DFT results

crystal	symmetry	case	functional	remark	result
K$_2$PbSSe(010) surface	No. 11	slab thickness = 4.3 Å	PET-OMat-S (machine-learned potential)	-	surface energy 0.2 J/m2
rhombohedral BiFeO$_3$	-	-	SCAN+rVV10	-	computed widest gap near the Fermi level 1.784 eV; computed gap between filled and empty levels 1.784 eV
ZnCd7SeTe7	Pmm2	-	DFT (LDA)	doubtful: it includes the strain energy of another functional's geometry	energy of formation -0.3 eV/atom
V$_3$CrAl$_5$	No. 44	-	PET-OMat-S (machine-learned potential)	doubtful: the cell and its end members may not have kept one structure	energy of mixing from V4Al5 and Cr4Al5 in the I4/mmm structure 8.542 meV/atom